{"compound": "(100) face of Si0.5Ge0.5 with a dimer reconstruction of 2×1 periodicity and one chemisorbed hydrogen per dimer atom", "system": "recoil ejection of Si from the surface, kick along the outward normal to the Si atom, which has 3 Si-Ge and 1 Si-Si bonds to the surface and lies 2.69 Å below the highest atom, 1.22 nm² cell at 0 K, one trajectory after a recoil of 11.6 eV", "method": "r2SCAN molecular dynamics", "perpendicular kinetic energy E_⊥ of Si at 56.05 fs [eV]": 2.91, "perpendicular kinetic energy E_⊥ of Si at 68.57 fs [eV]": 2.09, "perpendicular kinetic energy E_⊥ of Si at 81.77 fs [eV]": 1.54, "perpendicular kinetic energy E_⊥ of Si at 99.37 fs [eV]": 1.03, "perpendicular kinetic energy E_⊥ of Si at 119.17 fs [eV]": 0.67, "perpendicular kinetic energy E_⊥ of Si at 145.57 fs [eV]": 0.43}